{"formula": "c-BN", "case": "substitutional Ni impurity at the B site (Ni_B), charge -1, spin 1, about Cs symmetry, nucleus: B with 4 N at 1.51 to 1.59 Å, 2.59 Å from the atom with the most spin, mean of 2 alike", "xc": "HSE06 hybrid DFT", "remark": "in a test radical the isotropic part was over 25% off the all-electron value", "smallest-magnitude principal value of the ¹¹B hyperfine tensor [MHz]": 0.60, "intermediate-magnitude principal value of the ¹¹B hyperfine tensor [MHz]": -2.62, "¹¹B hyperfine tensor eigenvalue of largest magnitude [MHz]": -3.16, "core polarisation term of the ¹¹B isotropic HFCC [MHz]": 0.25}